When cubic Co4 Fe1 Ti3 in Im-3m, no. 229 is calculated with HSE06, the N(E) within ~0.2 eV of E<sub>F</sub> is 0.337 states/eV per atom, the spin polarisation of the electronic states near the Fermi level is 69.22 % and the maximum local spin moment is 3.382 μB.

When tetragonal Al4 Fe1 Ni3 in P4/mmm, no. 123 is calculated with SCAN+rVV10, the N(E) within ~0.2 eV of E<sub>F</sub> is 0.543 states/eV per atom.